Q: What does DFT-PBEsol give for WO3 (Pm-3m) (+0.8% uniaxial strain along [001])?
A: The E(ε) − E(0) is 1.595 meV atom⁻¹ and the uniaxial stress (tension positive) is 4.966 GPa.

Task: estimate the MACE-MPA-0+D3(BJ) (machine-learned potential) result for SnTiS3Se (P3m1, No. 156) (+2.4% equibiaxial strain in (0001), other strain components zero).
Answer: E(ε) − E(0) 11.61 meV atom⁻¹ and avg. in-plane stress (+ = tension) 3.435 GPa

Q: What does Stillinger-Weber (force field) give for a 2D sheet of MoTe2 (molybdenum ditelluride) (in-plane uniaxial ε = +0.8%, ⊥ shortest lattice translation)?
A: The E(ε) − E(0) is 0.587 meV atom⁻¹ and the in-plane uniaxial stress (+ tensile, − compressive) is 0.637 N/m.

Q: What does GFN1-xTB (tight binding) give for graphite (C) (P63/mmc) (+1% biaxial strain in the (0001) plane)?
A: The E(ε) − E(0) is 7.785 meV atom⁻¹ and the avg. in-plane stress (+ = tension) is 14.33 GPa.

Task: estimate the DFT-PBEsol result for ordered Cu2Cd0.5Zn0.5SnS4 (P-42m, No. 111) ((001)-plane biaxial strain: +0.5%).
Answer: E(ε) − E(0) 0.212 meV atom⁻¹ and avg. in-plane stress (+ = tension) 0.389 GPa

Task: estimate the DFT-PBEsol result for GeSb2Te4 (GST124) (R-3m, No. 166) (+2% strain along the [1-100] axis, no transverse cell relaxation).
Answer: E(ε) − E(0) 2.487 meV atom⁻¹ and uniaxial stress (tension positive) 1.337 GPa

Task: estimate the PET-MAD-S 1.6 (machine-learned potential) result for a 2D sheet of TaHfSSe3 (in-plane strain: +0.8%, biaxial).
Answer: E(ε) − E(0) 1.396 meV atom⁻¹ and average in-plane stress (tensile positive) 0.728 N/m

Q: What does DFT-PBEsol give for ordered In1.5Al0.5O3 (R3, No. 146) (+1.6% equibiaxial strain in (0001), other strain components zero)?
A: The E(ε) − E(0) is 7.884 meV atom⁻¹ and the avg. in-plane stress (+ = tension) is 7.039 GPa.

Q: What does DFT-r2SCAN give for gamma-Ge3N4 (Fd-3m) (+1.5% biaxial strain in the (001) plane, other dimensions held)?
A: The E(ε) − E(0) is 7.609 meV atom⁻¹ and the avg. in-plane stress (+ = tension) is 7.903 GPa.

Q: What does DFT (LDA) give for ordered BaHf0.25Zr0.75O3 (Im-3m, No. 229) ((001)-plane biaxial strain: -1%)?
A: The E(ε) − E(0) is 3.927 meV atom⁻¹ and the avg. in-plane stress (+ = tension) is -4.219 GPa.

Q: What does DFT-r2SCAN give for PbSnSeTe (P4/mmm, No. 123) (under uniaxial strain of -1.5% in the [001] direction)?
A: The E(ε) − E(0) is 2.955 meV atom⁻¹ and the uniaxial stress (tension positive) is -2.005 GPa.

Task: estimate the DFT-PBE result for chalcopyrite copper indium diselenide (under uniaxial strain of +1.5% in the [110] direction).
Answer: E(ε) − E(0) 0.988 meV atom⁻¹ and uniaxial stress (tension positive) 0.877 GPa